First-principles data

When TaPd12Sn3 [P4/mmm, No. 123] is calculated with r2SCAN, the perceptual lightness L* is 84, the CIE 1976 a* coordinate is 0.00, the CIELAB b* is 4 and the chroma in the CIE L*a*b* colour space is 4.
When ordered Mg0.8Zn0.2 [I4/m, No. 87] is calculated with r2SCAN, the real dielectric function ε_1(633 nm) is -35 and the ε″(633 nm) is 11.